Computed values

At the DFT (PBEsol) level, the (11-20) surface of BeCdZnSe3 (space group P3m1) (7.9 Å film) shows a surface formation energy of 0.29 J/m2.
At the DFT (PBEsol) level, the (11-20) surface of GaAlPSb (space group R3m) (8.2 Å film) shows a surface formation energy of 0.61 J/m2.
At the PET-OMAD-S (machine-learned potential) level, the (11-20) surface of ordered InP0.5Sb0.5 (space group R3m) (t_film = 6.7 Å) shows a surface formation energy of 0.49 J/m2.
According to MACE-MPA-0 (machine-learned potential), the (110) surface of rocksalt calcia (space group Fm-3m) (t_film = 8.6 Å) has a surface formation energy of 1.48 J/m2. Measurements on CaO (Fm-3m) find a mean surface energy of 1.31 J/m² (heat of solution).
At the DFT (PBE) level, the (0001) surface of hexagonal tantalum disilicide (t_film = 6.6 Å) shows a surface formation energy of 2.34 J/m2.
At the DFT (PBEsol) level, the (001) surface of lithium iron(III) oxide (space group I41/amd) (t_film = 8.1 Å) shows a surface formation energy of 0.66 J/m2.
At the DFT (PBEsol) level, the (111) surface of L12 MnPt3 (t_film = 15.6 Å) shows a surface formation energy of 2.01 J/m2.
At the SevenNet-l3i5+D3(BJ) (machine-learned potential) level, the (11-20) surface of ferroelectric LiTaO3 (space group R3c) (5.1 Å film) shows a surface formation energy of 1.30 J/m2.